DFT results

[r2SCAN] Cs2ZnSiS4 (C2): density = 3.29 g/cm³, energy above competing phases = -7 meV/atom, cohesive energy = 3.67 eV/atom
[r2SCAN+U] CsFeP2O7 (P21/c): net moment = 0.00 μB per atom
[r2SCAN+U] IrNi₂O₅ (P1̄): density = 7.73 g/cm³, states at Fermi level = 0.032 per eV per atom
[r2SCAN] zinc hydride (I4̄2d): density = 3.12 g/cm³, cohesive energy = 1.98 eV/atom
[r2SCAN] MgO₆PdV₂ (P1): density = 5.08 g/cm³, energy above competing phases = 176 meV/atom, cohesive energy = 5.45 eV/atom
[r2SCAN] Li3Ca2SbO6 (C2/m): net moment = 0.00 μB per atom
[r2SCAN] BaTe₄Y₂ (Pnma): bulk modulus = 42 GPa
[r2SCAN+rVV10] GeMn₂Se₆Ta (P3): volume = 22.5 Å³ per atom
[r2SCAN] GdSc3O6 (Pcca): energy of formation = -3.79 eV per atom
[r2SCAN] Fe₂Li₂O₉Ru₂ (P3c1): calculated band gap = 0.89 eV
[r2SCANh] Li₂PtS₃ (C2/m): calculated least direct gap = 2.31 eV, density = 5.15 g/cm³
[r2SCAN+U] Cu3WO5 (P21/m): calculated band gap = 0.48 eV
[r2SCAN] LuFe4As2 (P42/mnm): shear modulus = 35 GPa, Young's modulus = 96 GPa
[r2SCAN] Ag2TeO3 (P21/c), (100) surface: ionization potential = 5.17 eV
[r2SCAN+rVV10] IrSe₆SnTe (P1̄): density = 6.12 g/cm³, energy above competing phases = 71 meV/atom, cohesive energy = 3.54 eV/atom, states at Fermi level = 0.11 per eV per atom
[r2SCAN] MgPdCu (P4mm): density = 7.46 g/cm³, energy above competing phases = 86 meV/atom, cohesive energy = 3.63 eV/atom, states at Fermi level = 0.30 per eV per atom
[r2SCAN] Ag₂F₄HgZn (I4̄2m): electronic permittivity = 4.12, lowest optical vibration at Γ = -57 cm⁻¹, highest vibration at Γ, with the longitudinal shift = 462 cm⁻¹
[r2SCAN] Al₉Pd₃Sm (R32) (remark: 4f moments left out): net moment = 0.00 μB per atom
[r2SCAN] Al₂CuN₄P (I4̄2m), (110) surface plane: surface energy = 2.34 J/m²
[r2SCAN] MnTi₂ (I4/mmm): energy of formation = -0.06 eV per atom
[r2SCAN] CaFN (C2/m): lead of parallel spins over the best other order = -94 meV per magnetic atom
[r2SCAN+rVV10] As₂NiS₄ (P2₁/m): volume = 21.4 Å³ per atom
[r2SCAN] Ba₂Mg₃O₅ (Cmcm): volume = 14.5 Å³ per atom
[r2SCAN] CMo₄ (P2₁/c): density = 9.57 g/cm³, energy above competing phases = 46 meV/atom, cohesive energy = 6.06 eV/atom, states at Fermi level = 0.56 per eV per atom
[r2SCAN] GeHf₂N₄ (Fddd): density = 9.42 g/cm³, energy above competing phases = 110 meV/atom, cohesive energy = 6.30 eV/atom
[HSE06] Mn₃MoO₆ (R3̄): calculated band gap = 1.64 eV
[r2SCAN+U] lithium iron arsenate (Pc) (remark: the magnetic order is undecided): net moment = 0.00 μB per atom
[r2SCAN] V6FeSn (Pm-3): volume = 13.9 Å³ per atom
[r2SCAN+rVV10] RuSiO6 (C2): density = 3.13 g/cm³, energy above competing phases = 83 meV/atom, cohesive energy = 5.12 eV/atom
[r2SCAN+rVV10] Cr₄P₃Sb₂ (P2₁/m): volume = 17.2 Å³ per atom
[r2SCAN] C₄Nb₅Ti (C2/m), (100) surface plane: work function = 4.21 eV
[r2SCAN+rVV10] dolomite-type barium titanium borate: density = 4.24 g/cm³, energy above competing phases = 8 meV/atom, cohesive energy = 6.78 eV/atom